Calculated properties

indium bismuth telluride In<sub>4</sub>BiTe<sub>3</sub> (space group I4/mmm) by r2SCAN+SOC (remark: doubtful: it includes the strain energy of another functional's geometry) → formation energy from the elements -0.30 eV/atom
yttrium ruthenium zinc carbide Y<sub>2</sub>RuZnC (space group P4/mmm), biaxially strained by +2% in the (100) plane, cell otherwise fixed by r2SCAN → electronic DOS in a window of about ±0.2 eV centered on the Fermi energy 0.276 states/eV per atom, strain energy 16.05 meV/atom, ⟨σ<sub>∥</sub>⟩ (tension positive) 6.406 GPa
A15 V<sub>3</sub>Ge (space group Pm-3n), under uniaxial strain of +1.5% in the [110] direction by PBEsol → electronic DOS in a window of about ±0.2 eV centered on the Fermi energy 1.503 states/eV per atom, strain energy 0.495 meV/atom, σ<sub>uniaxial</sub> (tensile > 0) 2.072 GPa
LiY2Cu2 (space group P4/mbm) by r2SCAN+rVV10 → calculated energy band gap 0.00 eV
MnTiHfPb<sub>3</sub>O<sub>9</sub> (space group P3m1) by PBEsol → orientationally averaged effective hole mass (harmonic average) 1.044 m_0, max. atomic spin moment m<sub>s</sub> 2.611 μ_B
V-Ru compound V<sub>5</sub>Ru<sub>3</sub> (space group P4/mmm), biaxially strained by +2.25% in the (001) plane, cell otherwise fixed by PET-OMat-S (machine-learned potential) → strain energy 21.00 meV/atom, ⟨σ<sub>∥</sub>⟩ (tension positive) 10.59 GPa
Y-Zr-Rh compound Y<sub>3</sub>ZrRh<sub>4</sub> (space group P4/mmm), (001)-plane biaxial strain: +1% by MS-B86bl → calculated energy band gap 0.00 eV
NiRu (space group Pm-3m) by r2SCAN → density ρ 10.97 g/cc, average distance from each atom to its closest neighbor 2.504 Å, cell length a 2.892 Å, mean Ru-site bond distance (CN = 8) 2.504 Å
NiRuIrMgC (space group Pmmm) by PBEsol → bulk elastic modulus 233 GPa
Sc<sub>3</sub>O<sub>4</sub>Br (space group P4/mmm) by r2SCAN (remark: doubtful) → orientationally averaged effective hole mass (harmonic average) 0.954 m_0
1T-MoSe<sub>2</sub> by rev-vdW-DF2 → cell volume per atom 20.3 A^3/atom
barium silver copper selenide BaAgCuSe<sub>2</sub> (space group Cmme) by PBEsol → orientationally averaged effective hole mass (harmonic average) 0.464 m_0
NbNaTe2 (space group #187) by PBEsol → lowest zone-center optical phonon frequency (negative if imaginary) 107.5 1/cm
CaRbSbI<sub>6</sub> (space group P312) by PBEsol (remark: without LO-TO splitting) → highest-frequency Γ mode without LO–TO splitting 189 1/cm
Nb-Ag compound Nb<sub>5</sub>Ag<sub>3</sub> (space group Cmm2) by PET-OMat-S (machine-learned potential) → cell volume per atom 18.1 A^3/atom
Ba-Rh-Ir-Sn compound BaRhIrSn<sub>2</sub> (space group I-4m2), (100)-plane biaxial strain: -1.2% by PET-OMAD-S (machine-learned potential) → strain energy 2.516 meV/atom, ⟨σ<sub>∥</sub>⟩ (tension positive) -1.482 GPa